Calculated properties

crystal	symmetry	case	theory	ionization potential [eV]
scandium indium gallium nitride (ScIn3GaN5)	R3m	(11-20) surface plane, 5.2 Å thick layer	PBEsol	4.8